First-principles data

At the PBE+D3(BJ) level, WMo3S4Se4 [P3m1] (+3% uniaxial strain along [11-20]) shows a volume per atom of 18.8 Å3/atom.
According to PBE, Sr3SnTi2O9 [P4/mmm] has a calculated VBM–CBM gap of 1.86 eV.